PET-OMAD-S (machine-learned potential) run on GeCSi6 in Pm, #6 finished: excess enthalpy over a mechanical mixture of P2/m GeSi3 and P2/m CSi3 = 16.70 meV per atom